DFT results

HSE06 + Boltzmann transport with a constant mean free path run on SrAg2 in Imma, r2SCAN-optimized geometry with lattice parameters a < b < c (remark: the same calculation in r2SCAN missed its lab check) finished: 295 K Hall concentration (unsigned, from the mean Hall coefficient) = 1.77 ×10²² cm⁻³, Hall-effect mobility at 295 K per nm of carrier mean free path = 1.95 cm²/(V s)